Calculated properties

We ran r2SCAN+rVV10 on BaAu2GeS4 (I222) and found that its hole eff. mass (b direction) is 0.32 m₀, its hole effective mass along the c axis is 0.48 m₀ and its hole effective mass along the a axis is 1.6 m₀.

We ran HSE06 on tetragonal Li₄CoH₆ (P4/mnc) and found that its magnitude of the largest Co magnetic moment within atomic spheres is 0.76 μB.

When triclinic CuC₁₀N₂H₆I₄Br₂ (P1̄) is calculated with r2SCAN+rVV10, the net magnetic moment μ is 0.0 μB/atom.

We ran r2SCAN on cubic BaCaMgIn (F4̄3m) and found that its formation energy is -0.3 eV per atom.

We ran r2SCAN+rVV10 on orthorhombic Ca₅In₂As₆ (Pbam) and found that its Pugh ratio (K/G) is 1.55, its longitudinal sound velocity v_L is 4.70 km/s, its shear-wave speed c_s is 2.77 km/s, its average speed of sound is 3.06 km/s, its T_Debye is 312 K and its κ_min is 0.67 W m-1 K-1.

When hexagonal Nd(ClO₄)₃ (P6₃/m) is calculated with r2SCAN, the density of states effective mass for electrons is 2.1 m₀, the effective density of states at the conduction band edge at 300 K is 7.8e+19 cm^-3, the splitting between the lowest and second-lowest conduction bands is 0.00 eV, the valence-band hole effective mass is 14 m₀, the density-of-states mass m_d* for holes is 12 m₀ and the hole effective density of states (Nv) at 300 K is 1e+21 cm^-3.

When Sr2InSbP (P21/m) is calculated with r2SCAN+rVV10, the d_NN(In–P) is 2.50 angstrom, the d_NN(In–Sb) is 2.89 angstrom and the d_NN(Sr–P) is 2.95 angstrom.

When orthorhombic Cu₂FeSe₄ (Imma) is calculated with r2SCAN, the Cu 3d orbital occupancy per atom is 9.6, the centroid of the occupied Cu 3d PDOS (E_F = 0) is -2.90 eV, the Fe 3d orbital occupancy per atom is 6.3, the centroid of the occupied Fe 3d PDOS (E_F = 0) is -3.94 eV, the Se 4p orbital occupancy per atom is 4.6 and the centroid of the occupied Se 4p PDOS (E_F = 0) is -3.35 eV.